First-principles data

With r2SCAN, we obtain for a neutral missing chromium atom (VCr) in rhombohedral C2 Cr1 Ti1 (R-3m, no. 166) (28-atom cell, μi = μi(pure element)) an E_f of 4.5 eV.
Calculations on a neutral Hf vacancy (site 2 of 2) in Hf2GeSiO8 (I-4) (24-atom cell, from the pure elements) with PBEsol yield an E_f of 17.9 eV.
With BLYP, we obtain for the (11-20) surface of rhombohedral Cd1 Li4 P2 (R-3m, no. 166) (film 4.4 angstroms in thickness) a computed direct band gap of 1.471 eV.
Calculations on the (110) surface of GeNiSi (F-43m) (5.9 Å film) with PBEsol yield a mean NN distance of 2.363 Å, an extent of the slab's atomic coordinates along the surface normal of 4.231 Å and a minimum atomic pair distance r_min of 2.302 Å.
With r2SCAN, we obtain for HfZr2TiO8 (I-4) a computed bandgap energy of 3.9 eV.
Calculations on a (110) slab of Hf1 Ru1 (~9 Å thick, outermost Hf replaced by Zr) with PBEsol yield a WF of 3.9 eV.
With LDA, we obtain for an ultrathin sheet of Cr1 Se8 Ta3 a WF of 5.0 eV.
Calculations on mercury substituting for aluminum (HgAl) (next to 2 P and 2 Sb) in monoclinic Al3 P1 Sb2 (Cm, no. 8) (1-in-15 replacement) with PBE+D3(BJ) (remark: doubtful: it includes the strain energy of another functional's geometry) yield a substitution energy of 0.7 eV.